Within DFT (r2SCAN), the rubidium copper iron fluoride Rb₂CuFeF₆ [Fm3̄m] is found to have a computed minimum direct energy gap of 0.16 eV.